Simulation summary

## trigonal PdPt₂NiGe₂ (space group P3m1, trigonal), Au substitutional on Pt (next to 4 Ge, 3 Pd and 3 Pt), 1/12 substitution
r2SCAN results
substitution energy: 0.99 eV